First-principles data

| compound | system | method | remark | QCC C_Q for Zn-67 [MHz] | asymmetry parameter of the nuclear quadrupole interaction |
|---|---|---|---|---|---|
| reduced-density amorphous InGaZnO4 (ρ = 5.24 g cm⁻³) | Zn atom (bonded to 4 O at 1.95 to 2.05 Å), quenched structure 6, no defects | DFT (r2SCAN) | such values missed their lab check; a learned potential made the glass; the sign means little, as η is near 1 | 20.1 | 0.92 |